Calculated properties

## H/Si(110) (H-capped everywhere but the reacting site), band of the antisymmetric Si-H stretch of SiH3 bonded to Si (one mode per cell) at the reacting site after the step SiH3Cl(g) → SiH3* + Cl* (at two bonded surface atoms (bare Si and bare Si)), 1.3 nm² per periodic cell
r2SCAN+rVV10 results
remark: the product may have lower forms
harmonic vibrational wavenumber ν̃: 2213 cm⁻¹
anharmonic wavenumber ν̃_anh (Morse approximation): 2136 cm⁻¹
ω_harm (D in place of H): 1598 cm⁻¹

## a-Si₃N₄ with NH₂ and NH surface densities of 4.3 and 4.3 nm⁻², band of the N-H stretch of hydrogen-bonded NH bonded to two Si (2 modes per cell), 1.2 nm² per periodic cell
DFT (PBEsol) results
remark: such values missed their lab check in r2SCAN+rVV10; one small patch, and a learned potential made the glass
harmonic vibrational frequency (intensity-weighted average): 3263 cm⁻¹

## (101) surface of α-cristobalite SiO₂ with 4.9 Q³ silanols/nm², band of the antisymmetric C-H stretch of CH2 bonded to C and Si (mixed with the antisymmetric C-H stretch of CH2 bonded to two C; one mode per cell) at the reacting site after the step O-H* + Si(nPr)(OMe)3 → O-Si(nPr)(OMe)2* + MeOH, 1.6 nm² per periodic cell
DFT (PBEsol) results
remark: such values missed their lab check in r2SCAN+rVV10; the product may have lower forms
harmonic vibrational wavenumber ν̃: 2977 cm⁻¹